Sn2CGe (11-20) surface [R3m, No. 160], film 5.9 angstroms in thickness by DFT-PBEsol -> specific surface energy 0.42 J/m^2
TiNb3C2N2 (11-20) surface [P-6m2, No. 187], film 7.6 angstroms in thickness by PET-OMat-S (machine-learned potential) -> specific surface energy 2.62 J/m^2
BaPbZr2O6 [Amm2, No. 38], neutral vacancy on the O sublattice (site 3 of 4), simulation box of 30 atoms by DFT (LDA) -> computed width of the largest electronic gap close to EF 1.594 eV, computed gap between the highest occupied and lowest unoccupied levels 1.395 eV
BiAsSeTe2 [R3m, No. 160], 2D sheet, 1L by optB86b-vdW -> E_vac − E_VBM 5.29 eV
ScIn2GaO6 [R3, No. 146] by MS2 (remark: doubtful: it includes the strain energy of another functional's geometry) -> formation energy -2.17 eV/atom
InGaSeTe [R3m, No. 160], Br replacing Se, with 14.3% bromine by DFT-PBEsol -> computed gap between the highest occupied and lowest unoccupied levels 0.000 eV
Li2FCl [P3m1], (11-20) surface, 10.7 Å film by DFT (r2SCAN) -> computed band gap 6.33 eV
CrSi2 [I4/mmm, No. 139], Ta replacing Cr, 1 out of 9 by DFT (r2SCAN) -> mean density of states in a window of roughly ±0.4 eV centred on EF 0.195 states/eV per atom